CaZrN2 (R-3m), +1% biaxial strain in the (0001) plane | PET-OMat-S (machine-learned potential) | energy relative to the unstrained cell 3.309 meV/atom | mean in-plane stress, positive in tension 3.908 GPa
rhombohedral silver fulminate (AgNCO), at 12 gigapascals | r²SCAN (remark: without LO-TO splitting) | highest zone-center phonon frequency 2239 cm-1
Cd2SeTe (P4/nmm) | GGA-PBEsol | density of states within about 0.2 eV of the Fermi level 0.332 states/eV per atom
Cs3RbAu2P2 (Pm) | vdW-DF-cx (remark: doubtful: it includes the strain energy of another functional's geometry) | formation energy -0.49 eV/atom
TiRuIrSn (I-4m2) | OFR2 | density of states within about 0.2 eV of the Fermi level 0.308 states/eV per atom | mean Fermi velocity 5.992 10⁵ m/s
Sc2HfZrTi4Sb4 (Amm2) | optB88-vdW | volume 20.9 Å³/atom
AuLi2Zn (F-43m) | optB86b-vdW | volume 14.7 Å³/atom
NiAs-type barium oxide (P6_3/mmc), [1-100] axis strained uniaxially by -1.2% | PET-OMat-S (machine-learned potential) | lowest optical phonon at the zone centre (negative if imaginary) 78.09 cm⁻¹
MgLa2 (I4/mmm) | WC (remark: doubtful: it includes the strain energy of another functional's geometry) | formation energy -0.03 eV/atom
RuRhCdSn (F-43m) | r²SCAN | volume 16.2 Å³/atom
InAl2N2P (Cm) | HSE12s | calculated band gap 0.00 eV
ZrCuAl2 (P4/mmm) | HSE | volume 16.4 Å³/atom
GaAlN2 (P-4m2), at 2.5 gigapascals | r²SCAN (remark: without LO-TO splitting) | highest zone-center phonon frequency 802 cm-1
ScGaAl2N4 (P4mm) | r²SCAN | lowest optical phonon at the zone centre (negative if imaginary) 151.9 cm⁻¹ | mean lattice thermal conductivity at 300 K 7.097 W/(m K) | lattice thermal conductivity across the c axis at 300 K 7.674 W/(m K) | lattice thermal conductivity along the c axis at 300 K 5.944 W/(m K) | mean lattice thermal conductivity at 300 K with a single isotope of each element 7.106 W/(m K)
Ga4AlBN6 (R3) | r²SCAN | formation energy -0.78 eV/atom
Sc2InAlN4 (Cmmm), (100) in-plane biaxial strain of -1% | r²SCAN | calculated smallest direct gap 1.266 eV